Computed values

EuTaCrB$_6$ in Imm2, no. 44 | DFT-r2SCAN | density: 8.06 g/cm³ | energy above competing phases: 71 meV/atom | cohesive energy: 6.15 eV/atom | states at Fermi level: 0.30 per eV per atom
VTcF$_6$ in C2/m, no. 12 | r2SCAN+U | density: 3.79 g/cm³ | energy above competing phases: 187 meV/atom
NaTaSe$_2$ in P6$_3$/mmc, no. 194 | r2SCAN+rVV10 | density: 7.56 g/cm³ | energy above competing phases: 15 meV/atom | cohesive energy: 4.81 eV/atom
NiMnO2(OH)2 in P21/c | r2SCAN+rVV10 | density: 5.00 g/cm³ | energy above competing phases: 17 meV/atom | cohesive energy: 4.56 eV/atom
RbNbCl3 in P63/mmc | DFT-PBE | density: 3.44 g/cm³ | energy above competing phases: 187 meV/atom | cohesive energy: 3.81 eV/atom
YCo$_3$OsB$_4$ in Pc, no. 7, NSP calculation | DFT-r2SCAN | density: 8.61 g/cm³ | cohesive energy: 6.12 eV/atom | states at Fermi level: 0.532 per eV per atom
CoCl2·2H2O in Cmce | DFT-r2SCAN | density: 2.65 g/cm³ | energy above competing phases: 21 meV/atom | cohesive energy: 3.51 eV/atom; vs observed: CoCl2(H2O)2 (C2/m): density 2.477 g/cm³ (298 K)
beta-AgAlO$_2$ | r2SCAN+rVV10 | density: 5.51 g/cm³ | energy above competing phases: 103 meV/atom | cohesive energy: 5.27 eV/atom
Li$_2$SiAs$_2$ in Cc, no. 9 | DFT-r2SCAN | density: 3.32 g/cm³ | cohesive energy: 3.25 eV/atom
Y$_2$CuCoO$_6$ in P2$_1$/m, no. 11 | r2SCAN+U | density: 6.22 g/cm³ | energy above competing phases: 13 meV/atom
K$_2$BaSnTe$_4$ in I$\bar{4}$2m, no. 121 | DFT-r2SCAN | density: 4.59 g/cm³ | energy above competing phases: 5 meV/atom; vs observed: K2BaSnTe4 (cubic): density 4.745 g/cm³ (single crystal, calculated from X-ray cell)
Hf$_2$Ir$_5$Cu in I4/mmm, no. 139 | DFT-PBE | density: 18.56 g/cm³ | cohesive energy: 7.29 eV/atom | states at Fermi level: 0.88 per eV per atom
ZnCr$_2$O$_4$ in Fd$\bar{3}$m, no. 227 | r2SCAN+U | density: 5.36 g/cm³ | energy above competing phases: -66 meV/atom; vs observed: density 5.3 g/cm³ (cubic, 288 K)
CaBeZnAs$_2$ in P3m1, no. 156 | r2SCAN+rVV10 | density: 4.58 g/cm³ | energy above competing phases: 43 meV/atom | cohesive energy: 3.52 eV/atom
PtI$_4$ in P3$_1$21, no. 152 | r2SCAN+rVV10 | density: 6.43 g/cm³ | cohesive energy: 2.51 eV/atom; vs observed: PtI4 (I41/a): density 6.064 g/cm³; PtI4 (phase not stated): cohesive energy 2.22 eV per atom (heats of formation)
MgMo$_6$S$_8$ in R$\bar{3}$, no. 148 | DFT-r2SCAN | density: 5.20 g/cm³ | energy above competing phases: 23 meV/atom | cohesive energy: 4.83 eV/atom | states at Fermi level: 0.61 per eV per atom